Computed values

Compound & Space group & Case & Method & Remark & Result & lab value \\
\hline
ruthenium cobalt nickel silicide (Ru$_{2}$Co$_{2}$NiSi$_{10}$) & - & (110)-oriented film, film thickness ~9 Å, plane indexed on the ordered lattice, V replacing the outermost Co atoms & DFT (PBEsol) & - & workfunction 4.08 eV & - \\
anatase (titanium dioxide) & - & Br$_\text{O}$, 1/20 substitution & hybrid DFT (HSE06) & - & calculated largest energy gap near the Fermi level 3.278 eV; calculated energy gap between occupied and unoccupied states 0.000 eV & undoped TiO2 (anatase, I41/amd): band gap = 3.2 eV \\
Mg4Pt5Cu & P4/mmm & - & MACE-MPA-0 (machine-learned potential) & without LO-TO splitting & ω$_{max}$(Γ) 290 1/cm & - \\
W$_{2}$Mo$_{9}$ intermetallic & C2/m & - & SOGGA & - & calculated E$_{g}$ 0.00 eV & - \\
L12 TaRh3 & Pm-3m & Sb substituting for Ta, 1 in 8 & hybrid DFT (HSE06) & - & substitution energy 1.36 eV & - \\
magnesium lanthanum copper arsenide (MgLaCuAs$_{2}$) & P3m1 & - & vdW-DF2 & - & electron band mass 0.52 m_e & - \\
MgZr$_{2}$Rh intermetallic & P4mm & - & WC & - & DOS near E$_{F}$ (about ±0.2 eV) 0.498 states/eV per atom; average v$_{F}$ 3.808 10⁵ m/s & - \\
hafnium tantalum carbide (HfTa$_{7}$C$_{8}$) & P2/m & Hf$_\text{Ta}^{×}$ (site 5 of 5), 32-atom cell, μ$_{i}$ = μ$_{i}$(pure element) & SevenNet-l3i5 (machine-learned potential) & - & defect formation energy -0.96 eV & - \\
InSbSnS(11$\bar{2}$0) & R3m & 4.8 Å slab & DFT (LDA) & doubtful: it includes the strain energy of another functional's geometry & E$_{surf}$ 0.45 J m-2 & - \\
terbium copper germanide (TbCuGe) & P6$_{3}$mc & - & DFT (PBEsol) & - & calculated E$_{g}$ 0.00 eV & - \\
lanthanum iron germanide (LaFeGe$_{3}$) & I4mm & - & DFT (r2SCAN) & doubtful: the cells may be in different spin or electronic states, so their differences needn't come from the stated change & DOS near E$_{F}$ (about ±0.2 eV) 0.470 states/eV per atom & - \\
Hf$_{3}$Mn$_{2}$Ir intermetallic & P4/mmm & Cr$_\text{Mn}$, 1/8 substitution & PET-OMat-S (machine-learned potential) & - & substitution energy 0.71 eV & - \\
Au$_{6}$Ag$_{2}$Zn$_{3}$ intermetallic & C2/m & (100) face, 9.2 Å slab & hybrid DFT (HSE06) & doubtful: it includes the strain energy of another functional's geometry & E$_{surf}$ 1.01 J m-2 & - \\
chalcopyrite copper gallium sulfide & - & Bi$_\text{S}$, 1/16 substitution & hybrid DFT (HSE06) & - & substitution energy 2.99 eV & - \\
Pd$_{8}$AuIn$_{2}$ intermetallic & C2/m & (100) face, 13.4 Å slab & DFT (r2SCAN) & - & DOS near E$_{F}$ (about ±0.2 eV) 0.499 states/eV per atom & - \\
scandium nickel germanide (Sc$_{3}$Ni$_{4}$Ge$_{4}$) & Immm & As$_\text{Ge}$ (9-fold site), 1/12 substitution & PET-OMat-S (machine-learned potential) & - & substitution energy -0.56 eV & - \\
ZrTi4Ir & C2/m & (010) surface, 6.7 Å film & hybrid DFT (HSE06) & - & workfunction 4.22 eV & - \\
CuAgSn$_{8}$ intermetallic & C222 & - & DFT (r2SCAN) & - & mass per unit volume 7.481 g cm⁻³; average nearest-neighbor distance 2.793 Å; lattice parameter a 6.409 Å; cell length b 12.09 Å; c-axis lattice parameter 6.423 Å; Ag–neighbour distance averaged over the 8 closest atoms 2.903 Å & - \\
ordered Sr$_{3}$Al$_{0.5}$In$_{0.5}$O & Fm$\bar{3}$m & - & DFT (r2SCAN) & - & DOS near E$_{F}$ (about ±0.4 eV) 0.648 states/eV per atom; shear modulus (VRH average) 21.40 GPa; Young's modulus (Voigt–Reuss–Hill average) 55.07 GPa; energy relative to the composition-weighted average of Sr$_{3}$InO and Sr$_{3}$AlO in their Pm$\bar{3}$m forms 0.265 meV atom⁻¹; ν$_{H}$ 0.287; polycrystalline longitudinal elastic wave velocity v$_{l}$ 4.151 km/s & - \\
La$_{4}$CuPdSn$_{8}$ intermetallic & Cm & - & BLYP & - & DOS near E$_{F}$ (about ±0.4 eV) 0.400 states/eV per atom & - \\
TeAsCl & P3m1 & 2D sheet, 1L & HSE06+D3(BJ) & doubtful: it includes the strain energy of another functional's geometry & formation energy from the elements -0.18 eV/atom & - \\
VMo2NbO8 & Cmmm & neutral O vacancy (next to 1 Mo, 1 Nb and 1 V), 24-atom cell & DFT (r2SCAN) & not the ground state & DOS near E$_{F}$ (about ±0.4 eV) 0.280 states/eV per atom; spin polarization ratio near the Fermi energy 27.01 %; cell spin magnetic moment 6.015 μB; maximum site-projected spin moment 1.539 μB & - \\
Sn$_{4}$Ge$_{2}$S$_{3}$Te$_{3}$ & Pm & Sb$_\text{Te}$ (next to 6 Sn), 1/6 substitution & r2SCAN+SOC & - & calculated energy gap between occupied and unoccupied states 0.000 eV & - \\
BaPd$_{2}$Al intermetallic & R$\bar{3}$m & Pb$_\text{Al}$, 1/8 substitution & r2SCAN+rVV10 & - & DOS near E$_{F}$ (about ±0.4 eV) 0.462 states/eV per atom & - \\
tantalum tungsten molybdenum nitride (TaWMo$_{2}$N$_{4}$) & C2 & N$_\text{i}^{×}$, 24-atom cell, μ$_{i}$ = μ$_{i}$(pure element) & r2SCAN+SOC & - & defect formation energy 2.78 eV & - \\
Pb3SnSe4 & I4/mmm & (100) surface, 15.2 Å film & DFT (LDA) & - & ionization potential 4.44 eV & - \\
Mg$_{2}$TiAu$_{3}$ intermetallic & P4/mmm & (101) face, 12.1 Å slab & DFT (PBEsol) & - & workfunction 4.05 eV & - \\
copper antimony disulfide & P$\bar{1}$ & V$_\text{S}^{×}$ (3-fold site), 32 atoms per supercell & DFT (r2SCAN) & - & calculated largest energy gap near the Fermi level 0.908 eV; calculated energy gap between occupied and unoccupied states 0.908 eV & undoped CuSbS2 (phase not stated): band gap = 1.55 eV (300 K, indirect, optical absorption) \\
Co$_{2}$FeAl intermetallic & Fm$\bar{3}$m & W$_\text{Co}$, 1/16 substitution & DFT (PBEsol) & - & lattice parameter a 5.658 Å; mean dopant-site bond length (CN = 8) 2.521 Å; relative change in mean atomic volume 1.692 % & - \\
AuLaSrSTe$_{2}$(010) & Cmcm & 14.4 Å slab & hybrid DFT (HSE06) & - & calculated E$_{g}$ 1.32 eV & - \\
Ca$_{3}$Ag$_{2}$Zn$_{7}$ intermetallic & C2/m & V$_\text{Ca}^{×}$ (20-fold site), 36-atom cell, μ$_{i}$ = μ$_{i}$(pure element) & DFT (r2SCAN) & - & defect formation energy 2.43 eV & - \\
Y$_{5}$CuGa$_{4}$ intermetallic & P4/mmm & (110) face, 4.9 Å slab & HISS & - & calculated E$_{g}$ 0.00 eV & - \\